Crystal & System & Theory & Remark & Result \\
\hline
hydrogen-terminated silicon (110) with one Si-H bond per top-layer atom & etch step (*Si)(*SiH)SiF2 + HCl(g) → (*SiH)SiClF2 + *SiH (HCl breaking the Si-Si back bond; once the site has reacted with 1 HF), 1.25 nm² slab model & transition-state theory on rev-vdW-DF2//r2SCAN+rVV10 & r2SCAN+rVV10 missed its lab check on barriers & log10 of the reaction rate per free site in s⁻¹ from the gas phase at 1 Torr and 25 °C -22.5; log10 of the reaction rate per free site in s⁻¹ from the gas phase at 1 Torr and 250 °C -11.6; log10 of the reaction rate per free site in s⁻¹ from the gas phase at 1 Torr and 600 °C -5.7; log₁₀ of the surface reaction rate constant k (s⁻¹) from the adsorbed state at 25 °C -16.7; log₁₀ of the surface reaction rate constant k (s⁻¹) from the adsorbed state at 250 °C -4.5 \\
α-cristobalite SiO2(101) with 4.9 single silanols per nm² & etch step (*O)3SiBr + HCl(g) → (*O)3SiCl + HBr(g) (HCl replacing Br), 1.63 nm² cell & transition-state theory on HSE06-D3(BJ)//r2SCAN+rVV10 with a CCSD(T) cluster correction & r2SCAN+rVV10 missed its lab check on barriers & log10 of the reaction rate per free site in s⁻¹ from the gas phase at 1 Torr and 25 °C -29.5; log10 of the reaction rate per free site in s⁻¹ from the gas phase at 1 Torr and 250 °C -15.8; log10 of the reaction rate per free site in s⁻¹ from the gas phase at 1 Torr and 600 °C -8.4; log₁₀ of the surface reaction rate constant k (s⁻¹) from the adsorbed state at 25 °C -26.6; log₁₀ of the surface reaction rate constant k (s⁻¹) from the adsorbed state at 250 °C -9.8; log₁₀ of the surface reaction rate constant k (s⁻¹) from the adsorbed state at 600 °C -0.9 \\
Si0.5Ge0.5(100)-(2×1), with one Cl on each dimer atom & etch step (*GeCl)(*Si)2SiCl + HCl(g) → (*Si)2SiCl2 + *GeHCl (HCl breaking the Si-Ge dimer bond), at the Si that starts bonded to Cl at 2.05, Si at 2.34, Si at 2.36 and Ge at 2.47 Å, whose 2.47 Å bond breaks, 1.22 nm² cell & transition-state theory on HSE06-D3(BJ)//r2SCAN+rVV10 with a ωB97M-V cluster correction & r2SCAN+rVV10 missed its lab check on barriers; one random arrangement of the alloy & log10 of the reaction rate per free site in s⁻¹ from the gas phase at 1 Torr and 25 °C -25.8; log10 of the reaction rate per free site in s⁻¹ from the gas phase at 1 Torr and 250 °C -13.4; log10 of the reaction rate per free site in s⁻¹ from the gas phase at 1 Torr and 600 °C -6.7; log₁₀ of the surface reaction rate constant k (s⁻¹) from the adsorbed state at 25 °C -18.9 \\